Calculated properties

We ran r²SCAN on a C dangling bond (backed by three Si, a C adatom over a second-layer C) with N in place of the C near the interface of SiO2 on the polar faces of 4H-SiC (0.4 Å inside the amorphous SiO2 layer from interface 1, which it forms with the Si face ((0001)) of 4H-SiC) (remark: one site in one model; shallow levels aren't counted; includes a wider rearrangement of the stack) and found that its favoured charge state with the Fermi energy at the 4H-SiC VBM is 2 e and its defect charge state with the Fermi level at the conduction band edge of 4H-SiC is -1 e.